Computed values

Within rev-vdW-DF2, crystalline FeRu2(CO)12 (molecular crystal, space group Aea2, 4 formula units per primitive cell) (remark: this method missed its lab check on differences between like compounds; this functional's sublimation energies depend on the pseudopotentials) is found to have an enthalpy change on sublimation at 298 K of 100.8 kJ mol⁻¹.
Within r2SCAN+rVV10//rev-vdW-DF2, solid Mo(dmamp)2(NtBu)2 (molecular solid, space group: P-1, formula units per primitive cell: 2, packing: hypothetical, from the W analog) (remark: the same calculation in rev-vdW-DF2 missed its lab check on differences between like compounds) is found to have an enthalpy change on sublimation at 298 K of 130.6 kJ mol⁻¹.
solid Mn(C5H4tBu)2 (P21/c molecular crystal with 2 formula units in the primitive unit cell) was studied in r2SCAN-D4//rev-vdW-DF2 (remark: the same calculation in rev-vdW-DF2 missed its lab check on differences between like compounds), where its enthalpy change on sublimation at 298 K equals 91.5 kJ mol⁻¹.
solid Ir(cod)(C5H5) (molecular solid, space group: P21/c, formula units per primitive cell: 4, packing: hypothetical, from the Co analog) was studied in r2SCAN-D4//rev-vdW-DF2 (remark: the same calculation in rev-vdW-DF2 missed its lab check on differences between like compounds), where its enthalpy change on sublimation at 298 K equals 92.6 kJ mol⁻¹.
solid Lu(C2H12B2N)3(thf) (C2H12B2N has SMILES [BH3-][N+]([BH3-])(C)C) (P21/c molecular crystal with 4 formula units in the primitive unit cell) was studied in rev-vdW-DF2 (remark: this method missed its lab check on differences between like compounds; this functional's sublimation energies depend on the pseudopotentials), where its enthalpy change on sublimation at 298 K equals 156.4 kJ mol⁻¹.
solid Zn(C8H14NO)2 (C8H14NO has SMILES CCCN=C(C)C=C(C)[O-]) (molecular crystal structure, sp. gr. C2, primitive cell containing 2 f.u.) was studied in PBE0-D4//rev-vdW-DF2 (remark: the same calculation in rev-vdW-DF2 missed its lab check on differences between like compounds), where its enthalpy change on sublimation at 298 K equals 123.2 kJ mol⁻¹.